DFT results

Task: estimate the r2SCAN+rVV10 result for Cs2BiGaBr6 (space group I4/m).
Answer: Bi quadrupolar coupling constant C_Q (absolute value) 3.98 MHz, highest pure quadrupole resonance frequency of bismuth 0.663 MHz, principal component of the electric field gradient at the gallium site 0.21 ×10²¹ V/m², EFG asymmetry (Ga) 0.00, Ga quadrupolar coupling constant C_Q (absolute value) 0.868 MHz and highest pure quadrupole resonance frequency of gallium 0.434 MHz

Task: estimate the r2SCAN result for Sr2PdCu4Ga3 intermetallic (space group P-4m2, No. 115).
Answer: Sr 4d contribution to N(E_F) in states per eV per Sr atom 0.43, Pd 4d contribution to N(E_F) in states per eV per Pd atom 0.24, Cu 3d contribution to N(E_F) in states per eV per Cu atom 0.12, Ga 4s contribution to N(E_F) in states per eV per Ga atom 0.063 and Ga 4p contribution to N(E_F) in states per eV per Ga atom 0.66

Q: What does r2SCAN give for monoclinic lithium indium phosphate?
A: The electron effective mass is 0.57 mₑ.

Task: estimate the r2SCAN+U result for Rb2Co(SeO4)2·6H2O (space group P21/c).
Answer: Co quadrupolar coupling constant C_Q (absolute value) 106 MHz, highest pure quadrupole resonance frequency of cobalt 22.5 MHz, principal component of the electric field gradient at the selenium site -1.53 ×10²¹ V/m² and EFG asymmetry (Se) 0.76